Fm-3m Tl2PtCl6(111) on Fd-3m Ge(111) by r²SCAN+rVV10 → work of separation per unit area 0.862 J/m2, minimum atom–atom distance between film and substrate 2.21 angstrom, interface dipole barrier 0.706 eV
P63/mmc Mg(0001) on Pmna PdP2O6(210) by r²SCAN+rVV10 → minimum atom–atom distance between film and substrate 1.97 angstrom, interface dipole barrier -3.73 eV
wurtzite-stannite Cu2MgSiSe4(010) on an enargite-type Cu3PSe4(010) substrate by r²SCAN+rVV10 → work of separation per unit area 0.713 J/m2, minimum atom–atom distance between film and substrate 2.38 angstrom, interface dipole barrier -0.0860 eV
Fm-3m Au(111) on R-3m Sr3V2O8(0001) by r²SCAN+rVV10 → minimum atom–atom distance between film and substrate 2.92 angstrom, interface dipole barrier 1.67 eV
Cmc21 BaMgF4(010) on Fm-3m MgO(100) by r²SCAN+rVV10 → work of separation per unit area 0.703 J/m2, minimum atom–atom distance between film and substrate 2.04 angstrom, interface dipole barrier -0.261 eV
α-Ta(111)/tetragonal BaMoO4(001) stack by r²SCAN+rVV10 with HSE06 band edges (remark: this method failed a lab check: a barrier's change between two metals on one substrate) → Φ_Bn 0.741 eV, Φ_Bp 4.78 eV
monoclinic CaTiSiO5(100) grown on trigonal CaCd2Sb2(01-11), coincidence cell 2 by r²SCAN+rVV10 with HSE06 band edges → valence band offset (CaTiSiO5 relative to CaCd2Sb2) -4.38 eV, conduction band offset (CaTiSiO5 relative to CaCd2Sb2) -0.219 eV
tetragonal TiAlN2(001) [rock salt (100)] on a tetragonal TeO2(101) substrate by r²SCAN+rVV10 → minimum atom–atom distance between film and substrate 1.86 angstrom, interface dipole barrier -1.98 eV
bilayer with Bi2Te3 on top of In2Se3-down by r²SCAN+rVV10 with HSE06 band edges → conduction band offset (Bi2Te3 relative to In2Se3-down) -1.03 eV
monoclinic Ba3As14(010) grown on orthorhombic ZrGeTe4(010) by r²SCAN+rVV10 with HSE06 band edges → valence band offset (Ba3As14 relative to ZrGeTe4) -0.889 eV, conduction band offset (Ba3As14 relative to ZrGeTe4) 0.231 eV
Zr6Cu16Al7 in Fm-3m, No. 225 by DFT (r2SCAN) → volume per atom 14 Å^3/atom
C15 PrMg2(111) on an orthorhombic InGaN2(100) [wurtzite (11-20)] substrate by r²SCAN+rVV10 (remark: this method failed a lab check: work of separation) → work of separation per unit area 2.67 J/m2